DFT results

1. AlAs (F-43m), under (111)[-1-12] shear, all other stress components relaxed: HSE06 on r2SCAN geometries (remark: past the first instability in r2SCAN; on a coarse k-mesh that may miss the band edges) bandgap at the r2SCAN peak stress 0.00 eV
2. BaSnO3 (Pm-3m), cleavage along the (110) plane, Pm-3m perovskite, cleavage through an atomic plane with its atoms shared between the two fracture surfaces, O termination on both: DFT (r2SCAN) (remark: this cut was chosen for its relaxed work, and a flat one may break fewer bonds; on a k-mesh that may miss the band edges) calculated energy gap Eg with the separation across the cleavage plane rigidly increased by 1.05 Å 0.71 eV, calculated energy gap Eg with the separation across the cleavage plane rigidly increased by 1.4 Å 0.65 eV, calculated energy gap Eg with the separation across the cleavage plane rigidly increased by 1.9 Å 0.48 eV, calculated energy gap Eg with the separation across the cleavage plane rigidly increased by 2.6 Å 0.40 eV, calculated energy gap Eg with the separation across the cleavage plane rigidly increased by 3.6 Å 0.39 eV
3. AlN (P63mc), cleavage on the (10-14) plane, wurtzite structure, cut between atomic planes 0.38 Å apart, with Al outermost on both sides: DFT (r2SCAN) (remark: on a k-mesh that may miss the band edges) calculated energy gap Eg with the separation across the cleavage plane rigidly increased by 0.15 Å 4.85 eV, calculated energy gap Eg with the separation across the cleavage plane rigidly increased by 0.3 Å 4.32 eV, calculated energy gap Eg with the separation across the cleavage plane rigidly increased by 0.45 Å 3.64 eV, calculated energy gap Eg with the separation across the cleavage plane rigidly increased by 0.6 Å 2.94 eV, calculated energy gap Eg with the separation across the cleavage plane rigidly increased by 0.8 Å 2.06 eV, calculated energy gap Eg with the separation across the cleavage plane rigidly increased by 1.05 Å 1.09 eV
4. PbSe (Fm-3m), cleavage along the (100) plane, separated between two adjacent mixed Pb–Se layers, originally 3.09 Å apart: DFT (r2SCAN) (remark: on a k-mesh that may miss the band edges) calculated energy gap Eg with the separation across the cleavage plane rigidly increased by 0.15 Å 1.04 eV, calculated energy gap Eg with the separation across the cleavage plane rigidly increased by 0.3 Å 1.03 eV, calculated energy gap Eg with the separation across the cleavage plane rigidly increased by 0.45 Å 1.03 eV, calculated energy gap Eg with the separation across the cleavage plane rigidly increased by 0.6 Å 1.02 eV, calculated energy gap Eg with the separation across the cleavage plane rigidly increased by 0.8 Å 1.02 eV, calculated energy gap Eg with the separation across the cleavage plane rigidly increased by 1.05 Å 1.01 eV
5. SiC (F-43m), stretched along [221], otherwise unconstrained: HSE06 on r2SCAN geometries (remark: on a coarse k-mesh that may miss the band edges) bandgap at the r2SCAN peak stress 1.44 eV